| Compound | Symmetry | Case | Theory | Remark | Electron effective mass [m₀] |
|---|---|---|---|---|---|
| F2Li2Pb2STe | P4mm | - | r²SCAN+rVV10 | - | 0.30 |
| La2RbSe4Tl | P-6m2 | - | DFT (r2SCAN) | - | 0.97 |
| GeO6PbS | P312 | - | DFT-PBEsol | - | 0.38 |
| SiTe | Cmc21 | -0.75% uniaxial strain along [001] | DFT (LDA) | doubtful: the gap is so narrow that the bands may be inverted | 0.19 |
| C5H8N4O4 | Cc | at 2 GPa | r²SCAN+D3(BJ) | - | 3.62 |
| CaI6RbSb | P312 | - | DFT (r2SCAN) | - | 1.15 |
| BaFNaTe | P4/nmm | - | DFT (r2SCAN) | doubtful | 0.95 |
| AlKO6PbSn | R3 | - | SCAN | - | 0.24 |